First-principles data

Calculations on the band of the bend of OH bonded to B (mixed with the Si-O stretch of O bonded to B and Si; B-O stretch of O bonded to B and Si; the highest in wavenumber of 3 such; one mode per cell) at the reacting site before the step B-O-H* + Hf(NMe2)4 → B-O-Hf(NMe2)3* + HNMe2 (earlier: BCl3 binds at O-H and loses Cl as HCl, then H2O replaces the grafted group's Cl with OH, releasing HCl (twice)) on α-cristobalite SiO2(101) with 4.9 single silanols per nm² (1.6 nm² cell) with PBEsol (remark: such values missed their lab check in r2SCAN+rVV10) yield a wave number (harmonic) of 1070 cm⁻¹.